Simulation summary

We ran r2SCAN molecular dynamics on one impact of a neutral 25 eV Xe atom on Si(100)-(2×1), with one Br on each dimer atom (incident along the normal, on a line that passes 0.93 Å from Br 2.1 Å above the top and 0.70 Å from Si at the top, slab at 0 K, depths below the host's highest atom, negative above it) (remark: one trajectory, not a mean) and found that its E_kin of the projectile at 65 fs is 6.46 eV, its E_kin of the projectile at 85.4 fs is 5.44 eV, its E_kin of the projectile at 139.3 fs is 2.57 eV, its E_kin of the projectile at 223.3 fs is 0.35 eV, its E_kin of the projectile at 301.3 fs is 2.37 eV and its E_kin of the projectile at 367.3 fs is 2.57 eV.